Computed values

| Formula | Symmetry | System | Functional | Remark | Result |
|---|---|---|---|---|---|
| InGaZnO4 (amorphous, initially bare) after O → S substitution at 12.0 nm⁻² | - | cell area 1.16 nm² | HSE06//r2SCAN+rVV10 | a rebuilt layer, which a real surface needn't reach; one patch of a glass that a learned potential made; the slab may be too thin | valence band maximum of the slab's upper half relative to vacuum -7.20 eV; LUMO level of the upper half of the slab relative to vacuum -3.88 eV |
| α-quartz SiO2 | P3221 | interstitial H, net spin 0 μB at charge +1 and 1 μB at charge 0 | DD-r2SCAN | one charge is never the lowest (negative U); one vibration describes it poorly; such values missed their lab check | S (q = +1, from the q = 0 geometry) 63; effective phonon energy at charge +1, +1/0 configuration coordinate 91 meV; effective phonon energy at charge 0, +1/0 configuration coordinate 35 meV |